crystal & functional & remark & result \\
\hline
single Ge_Si defect 4.4 Å beneath the Si-terminated t-MoSi$_2$(112) surface & r²SCAN+rVV10 on rescaled rev-vdW-DF2 geometries & the same calculation in rev-vdW-DF2 missed its lab check on pure metals & reaction energy ΔE for host + Ge(s) → Ge-substituted host + Si(s) 0.61 eV \\
single Ga dopant replacing a host atom 4.6 Å under the Ru(10$\bar{1}$0) surface & BEEF-vdW on rescaled rev-vdW-DF2 geometries & the same calculation in rev-vdW-DF2 missed its lab check on pure metals & formation energy of substitutional Ga at the Ru site relative to GaH$_3$(g) − 3/2 H$_2$(g) and Ru(s) -1.41 eV \\